Simulation summary

Sc5ZrCo4 (P4/mmm)
functional: r2SCAN
density: 5.33 g/cm³
energy above competing phases: 35 meV/atom
cohesive energy: 4.70 eV/atom
states at Fermi level: 0.49 per eV per atom

Al3VO6 (R3)
functional: r²SCAN+U
density: 4.23 g/cm³
energy above competing phases: 31 meV/atom

NiTmGe3 (Cmmm, no. 65)
functional: r²SCAN+rVV10
density: 8.58 g/cm³
energy above competing phases: -9 meV/atom
states at Fermi level: 0.24 per eV per atom

CoTiSi (P-62m, no. 189)
functional: r2SCAN
density: 5.81 g/cm³
energy above competing phases: 22 meV/atom
cohesive energy: 5.43 eV/atom
states at Fermi level: 0.39 per eV per atom

stibioclaudetite (SbAsO3)
functional: r²SCAN+rVV10
density: 5.12 g/cm³
energy above competing phases: -15 meV/atom
cohesive energy: 4.27 eV/atom

Fe3Zn4 (P63/m)
functional: r2SCAN
density: 7.96 g/cm³
energy above competing phases: 33 meV/atom
cohesive energy: 2.83 eV/atom
states at Fermi level: 0.35 per eV per atom

CaCuAs (P63/mmc)
functional: r²SCAN+rVV10
density: 5.05 g/cm³
energy above competing phases: -86 meV/atom
cohesive energy: 4.08 eV/atom

Ti3SnC2 MAX phase (P63/mmc)
functional: r2SCAN
density: 5.97 g/cm³
energy above competing phases: -16 meV/atom
cohesive energy: 6.32 eV/atom
states at Fermi level: 0.33 per eV per atom
observed: density 5.95 g/cm³ (theoretical density from lattice parameters)